Calculated properties

At the optB88-vdW level, Na_Cs in tetragonal WCs₂ClBr₅ in I4mm, #107 (sublattice concentration 1/8) shows a density of states N(E) averaged over approximately EF ± 0.4 eV of 0.842 states/eV per atom. At the HSE06 level, neutral Nb_As in monoclinic Nb₅SiAs₂ in C2/c, #15 (supercell of 32 atoms) shows a density of states N(E) averaged over approximately EF ± 0.4 eV of 0.416 states/eV per atom. At the SCAN+rVV10 level, triclinic Cr₃TlSe₅ in P1̄, #2 shows a density of states N(E) averaged over approximately EF ± 0.4 eV of 0.050 states/eV per atom, a degree of spin polarisation around EF of 87.94 % and a maximum local spin moment of 3.065 μ_B. According to r2SCAN, neutral V_Mn in tetragonal AgMnSc₂C in P4/mmm, #123 (supercell of 30 atoms) (remark: not the ground state) has a density of states N(E) averaged over approximately EF ± 0.4 eV of 0.511 states/eV per atom, a degree of spin polarisation around EF of -3.17 %, a cell spin magnetic moment of 14.13 μ_B and a maximum local spin moment of 3.220 μ_B. According to mBEEF, Au_Ag in cubic InAg₂Sc in Fm3̄m, #225 (sublattice concentration 1/16) has a density of states N(E) averaged over approximately EF ± 0.4 eV of 0.371 states/eV per atom. According to LDA, Mg_Mn in tetragonal Al₂Au₄Mn in I4/mmm, #139 (sublattice concentration 1/4) has a density of states N(E) averaged over approximately EF ± 0.4 eV of 0.418 states/eV per atom, a degree of spin polarisation around EF of -5.97 %, a cell spin magnetic moment of 3.535 μ_B and a maximum local spin moment of 3.371 μ_B. According to HSE06, a neutral Pd-on-Sn antisite in CaPd2Sn in Pmmn (32-atom cell) has a density of states N(E) averaged over approximately EF ± 0.4 eV of 0.340 states/eV per atom. According to rev-vdW-DF2, Sb_W (next to 6 Te) in trigonal V₂W₂S₅Te₃ in P3m1, #156 (sublattice concentration 1/6) has a density of states N(E) averaged over approximately EF ± 0.4 eV of 0.513 states/eV per atom, a degree of spin polarisation around EF of -15.09 %, a cell spin magnetic moment of 4.327 μ_B and a maximum local spin moment of 0.745 μ_B. At the r2SCAN+D3(BJ) level, monoclinic Sn₃TaS₄Se₄ in Pm, #6 shows a density of states N(E) averaged over approximately EF ± 0.4 eV of 0.215 states/eV per atom. At the HSE06 level, a neutral Ti-on-Hf antisite in Hf2Ti3Rh in R-3m (24-atom cell) shows a density of states N(E) averaged over approximately EF ± 0.4 eV of 1.004 states/eV per atom. According to PBEsol, HfTaW2C4 in P-1 has a density of states N(E) averaged over approximately EF ± 0.4 eV of 0.252 states/eV per atom. According to HSE06, In_Zn in rhombohedral ZnRh₃La₂ in R3̄m, #166 (sublattice concentration 1/4) has a density of states N(E) averaged over approximately EF ± 0.4 eV of 0.355 states/eV per atom. According to HISS, hexagonal AuYSi in P6₃mc, #186 has a density of states N(E) averaged over approximately EF ± 0.4 eV of 0.316 states/eV per atom. According to LDA, neutral Ni_Ti in hexagonal AlNi₂Ti in P6₃/mmc, #194 (supercell of 32 atoms) has a density of states N(E) averaged over approximately EF ± 0.4 eV of 0.706 states/eV per atom. At the PBEsol level, neutral V_Ni (site 4 of 4) in monoclinic Ni₄MoTiSi₉ in Cm, #8 (supercell of 45 atoms) shows a density of states N(E) averaged over approximately EF ± 0.4 eV of 0.427 states/eV per atom. According to PBEsol, Zr_V in tetragonal Ni₉VSc₂ in P4/mmm, #123 (sublattice concentration 1/4) has a density of states N(E) averaged over approximately EF ± 0.4 eV of 0.775 states/eV per atom. At the HSE06 level, Ga_Al (next to 6 Al, 4 Ni and 4 Ru) in tetragonal Al₃NiRhRu in P4mm, #99 (sublattice concentration 1/12) shows a density of states N(E) averaged over approximately EF ± 0.4 eV of 0.188 states/eV per atom. According to HSEsol, Ga_Ta in trigonal TaSi₂ in P3₁12, #151 (sublattice concentration 1/9) (remark: doubtful: the average over energy may be far from the value at the Fermi level itself, and can even change the other way) has a density of states N(E) averaged over approximately EF ± 0.4 eV of 0.237 states/eV per atom. According to r2SCAN, orthorhombic Sn₂NiCu₃Ag₂ in Pmm2, #25 has a density of states N(E) averaged over approximately EF ± 0.4 eV of 0.348 states/eV per atom. At the r2SCAN+SOC level, a neutral Al-on-Ga antisite (4-fold site) in Ba2ZnGa3Al4 in P-4m2 (30-atom cell) shows a density of states N(E) averaged over approximately EF ± 0.4 eV of 0.269 states/eV per atom. At the r2SCAN+rVV10 level, neutral Hᵢ in hexagonal Ni₆LaSi₄ in P6̄m2, #187 (supercell of 33 atoms) shows a density of states N(E) averaged over approximately EF ± 0.4 eV of 0.526 states/eV per atom. At the PBEsol level, neutral V_Zn (site 1 of 3) in tetragonal Al₃Zn₄MgCa₂ in P4̄m2, #115 (supercell of 30 atoms) shows a density of states N(E) averaged over approximately EF ± 0.4 eV of 0.447 states/eV per atom. According to HSE06, Ag_Rh in tetragonal RhBaB in P4/nmm, #129 (sublattice concentration 1/8) has a density of states N(E) averaged over approximately EF ± 0.4 eV of 0.502 states/eV per atom. According to r2SCAN, As substituting for Al in V2AlC MAX phase in P63/mmc (1 in 8) has a density of states N(E) averaged over approximately EF ± 0.4 eV of 0.561 states/eV per atom. At the HSE06 level, neutral V_S (next to 2 Ag and 2 Ti) in rhombohedral Ag₃Ti₃S₈ in R3̄m, #166 (supercell of 28 atoms) (remark: doubtful: the average over energy may be far from the value at the Fermi level itself, and can even change the other way) shows a density of states N(E) averaged over approximately EF ± 0.4 eV of 0.240 states/eV per atom. At the r2SCAN level, Fe14AlSi in P4/mmm shows a density of states N(E) averaged over approximately EF ± 0.4 eV of 0.581 states/eV per atom, a degree of spin polarisation around EF of -38.97 % and a maximum local spin moment of 2.801 μ_B. According to PBEsol, Zn_Sn in trigonal Sn₂In₄Au₃ in P3̄m1, #164 (sublattice concentration 1/8) has a density of states N(E) averaged over approximately EF ± 0.4 eV of 0.338 states/eV per atom. According to LAK, P_Ge (site 7 of 7) in rhombohedral Ge₇Si₅C₂ in R3m, #160 (doped with 14.3% phosphorus) has a density of states N(E) averaged over approximately EF ± 0.4 eV of 0.107 states/eV per atom. According to PBEsol, Ge_Fe in tetrataenite (FeNi) (sublattice concentration 1/16) has a density of states N(E) averaged over approximately EF ± 0.4 eV of 0.796 states/eV per atom, a degree of spin polarisation around EF of -28.87 %, a cell spin magnetic moment of 47.42 μ_B and a maximum local spin moment of 2.598 μ_B. At the BEEF-vdW level, Sb_Po in cubic CuRa₂PoO₆ in Fm3̄m, #225 (sublattice concentration 1/4) shows a density of states N(E) averaged over approximately EF ± 0.4 eV of 0.461 states/eV per atom. According to PBEsol, neutral Ptᵢ in tetragonal Au₂Pt in I4/mmm, #139 (supercell of 27 atoms) (remark: doubtful) has a density of states N(E) averaged over approximately EF ± 0.4 eV of 0.535 states/eV per atom. At the TM level, rhombohedral CoIrSr₂ in R3m, #160 shows a density of states N(E) averaged over approximately EF ± 0.4 eV of 0.774 states/eV per atom, a degree of spin polarisation around EF of -30.90 % and a maximum local spin moment of 1.312 μ_B.